DFT results

* NbWS5 [P2_1]: r²SCAN+rVV10 net magnetic moment 0.0 μB per atom